DFT results

With r²SCAN+rVV10, we obtain for a neutral oxygen interstitial in Nb4NiInC2 (space group P-6m2, #187) (32-atom supercell, referenced to the pure elements) a formation energy of -1.50 eV. With PET-OMAD-S+D3(BJ) (machine-learned potential), we obtain for a neutral S-on-Pb antisite (site 2 of 2) in Mg2Pb3S5 (space group C2/m) (40-atom cell, from the pure elements) a formation energy of 2.00 eV. Calculations on a neutral magnesium vacancy in MgRhNiIn (space group F-43m, #216) (32-atom supercell, referenced to the pure elements) with DFT-PBEsol (remark: doubtful) yield a formation energy of 2.44 eV. Calculations on a neutral nitrogen self-interstitial in Y4ZnN3 (space group P6_3/mmc, #194) (48-atom supercell, referenced to the pure elements) with r²SCAN+rVV10 yield a formation energy of -1.31 eV. With DFT-HSE06, we obtain for a neutral yttrium vacancy (16-fold site) in Y4Ni2InSn4 (space group P-1, #2) (33-atom supercell, referenced to the pure elements) (remark: doubtful: it includes the strain energy of another functional's geometry) a formation energy of 3.47 eV. Calculations on a neutral oxygen interstitial in In4Al3P7 (space group R3m, #160) (42-atom supercell, referenced to the pure elements) with DFT-r2SCAN yield a formation energy of -2.39 eV. With r²SCAN+D3(BJ)-ATM, we obtain for neutral calcium on the cadmium site in Cs2CaCd2Te4 (space group C2/m, #12) (36-atom supercell, referenced to the pure elements) (remark: doubtful: it includes the strain energy of another functional's geometry) a formation energy of -2.07 eV. Calculations on a neutral N vacancy in Y4CNS2 (space group P-3m1) (32-atom cell, from the pure elements) with DFT-r2SCAN yield a formation energy of 4.71 eV. Calculations on a neutral niobium vacancy (14-fold site) in martensitic NbCo2Sn (32-atom supercell, referenced to the pure elements) with TM (remark: doubtful: it includes the strain energy of another functional's geometry) yield a formation energy of 0.74 eV. With DFT-r2SCAN, we obtain for a neutral tin vacancy in Ba2SnBi2 (space group P4/mbm, #127) (30-atom supercell, referenced to the pure elements) a formation energy of 0.13 eV. With PET-OMAD-S (machine-learned potential), we obtain for a neutral titanium vacancy (site 3 of 4) in Ti9VSi6 (space group P312, #149) (32-atom supercell, referenced to the pure elements) a formation energy of 3.03 eV. With PET-OMAD-S (machine-learned potential), we obtain for a neutral hydrogen interstitial in Cs2ZnF5 (space group P4/mmm, #123) (32-atom supercell, referenced to the pure elements) a formation energy of -3.17 eV.